With r2SCAN+U, we obtain for Rb₂Ti₄O₉ [C2/m] a calculated minimum direct band gap of 3.78 eV.

With HSE06, we obtain for Sn₃Se₃S [P2₁/m] a calculated minimum direct band gap of 0.35 eV and a calculated Eg (with SOC) of 0.15 eV.

Calculations on Tl₂GeAs₂S₆ [P3̄] with HSE06 yield a calculated minimum direct band gap of 1.46 eV.

Calculations on NaRaP₃O₉·3H₂O [P1̄] with r2SCAN0 yield a calculated minimum direct band gap of 8.34 eV, a calculated density of 3.22 g cm⁻³ and an energy relative to competing phases of 37 meV per atom.

With HSE06, we obtain for MnSb₂F₁₂ [P1̄] a calculated minimum direct band gap of 4.31 eV and a calculated Eg (with SOC) of 4.32 eV.

Calculations on Sr2TeF2 [I4/mmm] with HSE06 yield a calculated minimum direct band gap of 3.49 eV.

Calculations on Zn4SeS3 [I-42m] with HSE06 yield a calculated minimum direct band gap of 3.09 eV.

With HSE06, we obtain for Zn4Si2O7(OH)2 [Imm2] a calculated minimum direct band gap of 5.25 eV.

With HSE06, we obtain for V4O7 [P-1] a calculated minimum direct band gap of 2.16 eV, a calculated density of 4.74 g cm⁻³ and an energy relative to competing phases of 5 meV per atom. In the lab, it shows a band gap of 0.15 eV.

Calculations on PbAs₂O₆ [P3̄1m] with HSE06 yield a calculated minimum direct band gap of 4.24 eV.

With HSE06, we obtain for ScCrF₆ [Fm3̄m] a calculated minimum direct band gap of 5.55 eV.

With HSE06, we obtain for InAsO3 [Pnma] a calculated minimum direct band gap of 3.47 eV.

Calculations on SrCaH₄ [Pnma] with HSE06 yield a calculated minimum direct band gap of 4.43 eV.

Calculations on cubic K₂SnCl₆ [Fm3̄m] with HSE06 yield a calculated minimum direct band gap of 3.72 eV.

With HSE06, we obtain for Sb₃O₄F [P2₁/c] a calculated minimum direct band gap of 3.99 eV.

Calculations on La3Al5O12 [Ia-3d] with HSE06 yield a calculated minimum direct band gap of 5.24 eV, a calculated density of 5.21 g cm⁻³ and an energy relative to competing phases of 55 meV per atom.

With r2SCAN+U, we obtain for h-Fe₃O₄ [Cmcm] a calculated minimum direct band gap of 1.25 eV.

Calculations on GaSnO₃ [P3̄1m] with HSE06 yield a calculated minimum direct band gap of 2.92 eV.

Calculations on AuInSe2 [Fdd2] with HSE06 yield a calculated minimum direct band gap of 2.09 eV, a calculated density of 6.84 g cm⁻³ and an energy relative to competing phases of 68 meV per atom.

With r2SCAN+U, we obtain for Li₃FeSiO₅ [Pna2₁] a calculated minimum direct band gap of 3.31 eV.

Calculations on GeSiSe₃ [C2/m] with HSE06 yield a calculated minimum direct band gap of 1.46 eV and a calculated Eg (with SOC) of 1.42 eV.

Calculations on BaMn₂As₂ [I4/mmm] with HSE06 yield a calculated minimum direct band gap of 1.33 eV.

Calculations on tetragonal PtS with HSE06 yield a calculated minimum direct band gap of 1.76 eV and a calculated Eg (with SOC) of 1.48 eV. Experimentally, it has a band gap of 0.64 eV (tetragonal, B17, polycrystal, thermal gap, p-type).

Calculations on cubic RuO₄ with HSE06 yield a calculated minimum direct band gap of 3.56 eV.

Calculations on ZnZrF₆ [Fm3̄m] with HSE06 yield a calculated minimum direct band gap of 8.69 eV.

With HSE06, we obtain for Al₂TeSe₂ [I4₁md] a calculated minimum direct band gap of 3.45 eV.

With HSE06, we obtain for Mg₄ZnO₅ [C2/m] a calculated minimum direct band gap of 5.76 eV.

Calculations on Cu₂HgBr₄ [I4̄2m] with HSE06 yield a calculated minimum direct band gap of 1.51 eV.

Calculations on Cu5O2(AsO4)2 [P-1] with HSE06 yield a calculated minimum direct band gap of 3.29 eV.

Calculations on BaSi2-type BaGe₂ with HSE06 yield a calculated minimum direct band gap of 1.07 eV and a calculated Eg (with SOC) of 0.93 eV. Experimentally, BaGe2 (Pnma) has a band gap of 1.0 eV (orthorhombic).

With HSE06, we obtain for CaMg₃(CO₃)₄ [R32] a calculated minimum direct band gap of 7.07 eV.

With HSE06, we obtain for NaMgBO3 [C2/c] a calculated minimum direct band gap of 5.66 eV.